| formula | case | functional | remark | C_Q (e²qQ/h) of ²H [MHz] | quadrupolar asymmetry parameter ηQ |
|---|---|---|---|---|---|
| InGaZnO4 quenched into the amorphous state at 270 K ps⁻¹ | H atom (of a hydroxyl; nearest O at 0.965 and 2.63 Å; its O has Zn at 2.03 Å (which has 4 O), Zn at 2.07 Å (4 O), In at 2.33 Å (6 O)) at interstitial H (charge +1; as a hydroxyl; nearest metals Zn at 2.6 Å, Zn at 2.6 Å, Zn at 2.7 Å, In at 2.9 Å and Ga at 3.1 Å) | HSE06 on r2SCAN geometries | such values missed their lab check, which had only other elements; a learned potential made the glass | 0.308 | 0.04 |